Compound; Symmetry; Functional; Remark; ΔE_mix vs. R3m InGaP2 and R3m InGaSb2 [meV per atom]
In2Ga2SbP3; R3m; SevenNet-l3i5 (machine-learned potential); doubtful: the cell and its end members may not have kept one structure; 11.90